First-principles data

According to PBEsol ΔSCF on r2SCAN+rVV10 geometries, a surface O atom (bonded to 2 Si, and to Al of the adsorbate; 0.4 Å below the adsorbate-free surface's top heavy atom) beside intact adsorbed AlMe3 on SiO₂ (amorphous, dried, strained and exposed Si, free OH: 1.4/nm²) (adsorption density 0.69 nm⁻²) (remark: its lab check passed, but had no case like this; one small patch, and a learned potential made the glass; the surface is metastable, as it has a lower form; partly dissociated, with a bond stretched by over 18%; at best metastable, as a reacted form is lower) has an O 1s core ionization energy (relative to the vacuum level of the surface with no adsorbate, calibrated using one experimental peak) of 538.45 eV and an O 1s binding energy shift relative to the substrate peak of 0.28 eV.

At the HSE06 ΔSCF on r2SCAN+rVV10 geometries level, a surface O atom (bonded to 2 Al, and to Hf of the adsorbate; accepting an H bond from O; level with the adsorbate-free surface's top heavy atom) beside the adsorbed product of the step O-H* + Hf(NEt2)4 → O-Hf(NEt2)3* + HNEt2 on hydroxylated α-Al₂O₃(0001) termination with 15.3 μ-OH/nm² (adsorption density 0.73 nm⁻²) (remark: its lab check passed, but had no case like this; the product may have lower forms) shows an O 1s core ionization energy (relative to the vacuum level of the surface with no adsorbate, calibrated using one experimental peak) of 533.43 eV and an O 1s binding energy shift relative to the substrate peak of -0.72 eV.

At the r2SCAN ΔSCF on r2SCAN+rVV10 geometries level, a surface O atom (bonded to H and Hf, and to Hf of the adsorbate; level with the adsorbate-free surface's top heavy atom) beside intact adsorbed Hf(NMe2)4 on hydroxylated monoclinic HfO2(-111), with 2.3 terminal OH and 2.3 bridging OH per nm² (coverage 0.76 per nm²) (remark: its lab check passed, but had no case like this; at best metastable, as a reacted form is lower) shows an O 1s core ionization energy (relative to the vacuum level of the surface with no adsorbate, calibrated using one experimental peak) of 536.94 eV, an O 1s binding energy shift relative to the substrate peak of 1.74 eV, an O 1s BE shift from the substrate line (initial-state part only) of 0.83 eV and a final-state term of ΔEB(O 1s) relative to the substrate peak of 0.91 eV.